DFT results

zirconium disilicide (ZrSi₂) (space group Cmcm, No. 63), O at a vacancy trap on the Zr sublattice by r2SCAN+rVV10 on rescaled r2SCAN geometries (remark: not checked against measurements) → log₁₀(N_vac/N_host) for a trapped O fraction of 0.5 at T = 100 °C -10.2, log₁₀(N_vac/N_host) for a trapped O fraction of 0.5 at T = 400 °C -6.0, log₁₀(N_vac/N_host) for a trapped O fraction of 0.5 at T = 800 °C -4.1